crystal, theory, remark, adsorption energy from the free atom (negative if bound) [eV]
isolated H adatom on Mo(110), r2SCAN+rVV10, not checked against measurements, -3.141
single Ru self-adatom on Ru(0001) under 1.5% biaxial compression, r2SCAN+rVV10, this method missed its lab check on metal adatoms; functionals disagree on its spin, -5.151
isolated H adatom on Cu(110), r2SCAN+rVV10, not checked against measurements, -2.588
isolated Cu adatom on W(110), RPBE, the same calculation in r2SCAN+rVV10 missed its lab check on metal adatoms, -3.088